First-principles data

TcCrPbO₆ (space group P312, trigonal) by HSE06 hybrid DFT => calculated smallest direct band-gap energy E_g,dir 0.79 eV